Computed values

At the vdW-DF-C09 level, AsBi [R3m] (using the BiSb cell parameters) shows a lowest optical phonon at the zone centre (negative if imaginary) of 90.90 cm⁻¹.